Simulation summary

With r²SCAN+U, we obtain for MnVSbO6 (Pbcn) (remark: without scattering by spins) a lattice thermal conductivity along the a axis at 300 K from the Boltzmann transport equation with r2SCAN+U of 7.44 W m⁻¹ K⁻¹, a κ_lat,b (300 K, BTE, r²SCAN+U) of 4.13 W m⁻¹ K⁻¹, a c-axis lattice thermal conductivity at 300 K from the Boltzmann transport equation with r2SCAN+U of 11.12 W m⁻¹ K⁻¹, a lattice thermal conductivity along the most conductive direction at 300 K (BTE, r2SCAN+U) of 11.12 W m⁻¹ K⁻¹ and a directionally averaged isotopically pure lattice thermal conductivity κ_lat at 300 K from the Boltzmann transport equation with r²SCAN+U of 7.60 W m⁻¹ K⁻¹.
Calculations on CuPO4 (C2/c) with r²SCAN+U yield a lattice thermal conductivity along the a axis at 300 K from the Boltzmann transport equation with r2SCAN+U of 20.98 W m⁻¹ K⁻¹, a κ_lat,b (300 K, BTE, r²SCAN+U) of 8.46 W m⁻¹ K⁻¹, a c-axis lattice thermal conductivity at 300 K from the Boltzmann transport equation with r2SCAN+U of 13.60 W m⁻¹ K⁻¹, a lattice thermal conductivity along the most conductive direction at 300 K (BTE, r2SCAN+U) of 21.08 W m⁻¹ K⁻¹, a thermal-conductivity-weighted median phonon mean free path Λ50 at 300 K (Boltzmann transport, r2SCAN with Hubbard U) of 57.1 nm and a directionally averaged isotopically pure lattice thermal conductivity κ_lat at 300 K from the Boltzmann transport equation with r²SCAN+U of 14.29 W m⁻¹ K⁻¹.